First-principles data

Within harmonic transition-state theory on RPBE//rev-vdW-DF2, the reaction Ru(PF3)* → Ru* + PF3* on Ru(0001) precovered with 5.9 CO per nm² (1.02 nm² cell) is found to have a log10 of the forward rate constant in s⁻¹ at 200 °C of 5.0, a log10 of the forward rate constant in s⁻¹ at 300 °C of 6.3, a log10 of the forward rate constant in s⁻¹ at 400 °C of 7.1 and a log10 of the reverse reaction rate per site in s⁻¹ at unit coverages and 300 °C of 5.9.